Simulation summary

PET-MAD-S 1.6 (machine-learned potential) run on TiAl2Si2 (P-3m1) finished: elastic tensor component C44 = 62.74 GPa, Poisson's ratio (Voigt–Reuss–Hill average) = 0.384, vL (polycrystal) = 6.936 km s⁻¹, isotropic aggregate VS = 3.015 km s⁻¹, elastic Debye temperature θD = 395.4 K
BLYP run on Mg2PtZn3 (R-3m, No. 166) finished: min. optical phonon freq. at Γ (imag. as negative) = 64.11 cm-1
PET-OMat-S (machine-learned potential) run on BaCaBeSb2 (Cmc2_1, No. 36), under biaxial strain of -0.8% in the (100) plane finished: strain energy = 0.939 meV per atom, direction-averaged in-plane stress σip (positive for tension) = -0.604 GPa
optB86b-vdW run on TiSiC2 (Pmn2_1, No. 31) (remark: doubtful: it includes the strain energy of another functional's geometry) finished: E_f = -0.15 eV atom⁻¹
r²SCAN run on MgLa2ZrO6 (R-3, No. 148) finished: hole effective mass (harmonic mean over directions) = 1.158 m₀
r²SCAN+SOC run on LiAcPb2Se4 (I4/mmm, No. 139) finished: E_f = -1.26 eV atom⁻¹
PET-MAD-S 1.6 (machine-learned potential) run on LaN (P6_3/mmc, No. 194) finished: E_f = -1.35 eV atom⁻¹; vs expt.: LaN (Fm-3m): formation enthalpy -72 kcal/mol (298 K)
HSE06 run on Ti4GaSiN2 (P-6m2, No. 187) finished: calculated bandgap = 0.00 eV
HSE06 run on B3AlAsSb3 (P3m1, No. 156) finished: elastic Debye temperature θD = 408.8 K
PBEsol run on CaAg2La (Fm-3m, No. 225) finished: elastic tensor component C44 = 25.68 GPa, Poisson's ratio (Voigt–Reuss–Hill average) = 0.323, vL (polycrystal) = 3.542 km s⁻¹, isotropic aggregate VS = 1.810 km s⁻¹, elastic Debye temperature θD = 205.7 K
HSE06 run on CsCuCl2 (R-3m, No. 166) (remark: doubtful: two programs disagree under PBEsol) finished: atomic volume = 47.1 Å³/atom
HSE12s run on ZrV3P2 (I4mm, No. 107) finished: atomic volume = 13.9 Å³/atom
r²SCAN run on Sr2TiNbO6 (I4/m, No. 87) finished: atomic volume = 12.5 Å³/atom
HSE06 run on Cd3BeSeTe3 (Pmm2, No. 25) (remark: without LO-TO splitting) finished: highest optical phonon frequency at Γ = 445 cm-1
HSE06 run on V2AlC (R-3m, No. 166) finished: DOS within ~0.2 eV of EF = 0.682 states/eV per atom, ⟨vF⟩ = 3.082 10⁵ m/s
HSE06 run on TiPd2 (I4/mmm), +1% uniaxial strain along [100] finished: calculated bandgap = 0.00 eV